DFT results

the second intermediate in the aqueous cleavage of the Si-N bond of SiF3-NHSiH3 (a cluster model of silicon nitride) by HF with H3O⁺, 3 further explicit waters, etchant at 1 mol/L, its parts already together, associative path; at this point: adduct by ωB97M-V/SMD//B3LYP-D4 -> Wiberg bond index of the Si–N bond to the leaving group 0.48, intrinsic atomic orbital partial charge on the central silicon atom 2.07 e, q_IAO(leaving N) -0.96 e
fifth intermediate in the aqueous cleavage of the Si-N bond of Si(NH2)3-NHSiH3 (a cluster model of silicon nitride) by two HF, 3 further explicit waters, etchant at 1 mol/L, its parts already together, associative path; at this point: adduct by ωB97M-V/SMD//B3LYP-D4 -> Wiberg bond index of the Si–N bond to the leaving group 0.43, intrinsic atomic orbital partial charge on the central silicon atom 1.80 e, q_IAO(leaving N) -0.92 e